DFT results

Compound, Space group, Case, Theory, Remark, Result
LuGe₂, Cmcm, -, TASK, not checked against measurements, ballistic conductance per unit area across the (001) plane 0.732 ×10¹⁵ S/m²; ballistic conductance per unit area across the (100) plane 0.621 ×10¹⁵ S/m²; ballistic conductance per unit area across the (010) plane 0.386 ×10¹⁵ S/m²; ballistic conductance per unit area across the (110) plane 0.613 ×10¹⁵ S/m²; ballistic conductance per unit area across the (101) plane 0.651 ×10¹⁵ S/m²; ballistic conductance per unit area across the (011) plane 0.721 ×10¹⁵ S/m²
Cu3Al, Pmmn, with the a axis shorter than b, RPBE, not checked against measurements, ballistic conductance per unit area across the (001) plane 0.929 ×10¹⁵ S/m²; ballistic conductance per unit area across the (100) plane 1.01 ×10¹⁵ S/m²; ballistic conductance per unit area across the (010) plane 0.948 ×10¹⁵ S/m²; ballistic conductance per unit area across the (110) plane 0.983 ×10¹⁵ S/m²; ballistic conductance per unit area across the (101) plane 0.997 ×10¹⁵ S/m²; ballistic conductance per unit area across the (011) plane 0.961 ×10¹⁵ S/m²
L11 CuPt, R-3m, -, TASK, not checked against measurements, "ballistic conductance per unit area across the (0001) plane 0.488 ×10¹⁵ S/m²; ballistic conductance per unit area across the (10-10) plane 1.01 ×10¹⁵ S/m²; ballistic conductance per unit area across the (11-20) plane 1.04 ×10¹⁵ S/m²; ballistic conductance per unit area across the (10-11) plane 1.01 ×10¹⁵ S/m²; mean ballistic G/A, averaged over all planes 0.904 ×10¹⁵ S/m²"
RuLuB₄, Pbam, r2SCAN-optimized geometry with lattice parameters c < a < b, DFT-PBEsol, -, ballistic conductance per unit area across the (001) plane 0.247 ×10¹⁵ S/m²; ballistic conductance per unit area across the (100) plane 0.293 ×10¹⁵ S/m²; ballistic conductance per unit area across the (010) plane 0.286 ×10¹⁵ S/m²; ballistic conductance per unit area across the (110) plane 0.295 ×10¹⁵ S/m²; ballistic conductance per unit area across the (101) plane 0.270 ×10¹⁵ S/m²; ballistic conductance per unit area across the (011) plane 0.255 ×10¹⁵ S/m²